DFT results

r2SCAN+rVV10 predicts that PuLiKSe3 (Cmcm) has a mean Bader basin volume (K) of 21.8 Å³, a mean Bader basin volume (Li) of 3.5 Å³, a mean Bader basin volume (Pu) of 20.1 Å³ and a mean Bader basin volume (Se) of 38.1 Å³.
DFT-r2SCAN gives In2PtPd3Y2 (P3m1) a mean Bader basin volume (Y) of 15.2 Å³, a mean Bader basin volume (Pd) of 22.0 Å³, a mean Bader basin volume (Pt) of 25.3 Å³ and a mean Bader basin volume (In) of 20.0 Å³.
DFT-r2SCAN predicts that Sr2BiGaO6 (P21/c) has a mean Bader basin volume (Sr) of 15.9 Å³, a mean Bader basin volume (Bi) of 12.1 Å³, a mean Bader basin volume (Ga) of 7.0 Å³ and a mean Bader basin volume (O) of 13.3 Å³.
DFT-r2SCAN gives UReC2 (Pnma) a mean Bader basin volume (U) of 15.7 Å³, a mean Bader basin volume (Re) of 13.6 Å³ and a mean Bader basin volume (C) of 10.0 Å³.